Calculated properties

Task: estimate the PBEsol result for ordered HgS₀.₂₅Te₀.₇₅ in No. 38 (remark: without LO-TO splitting).
Answer: top optical phonon 223 cm-1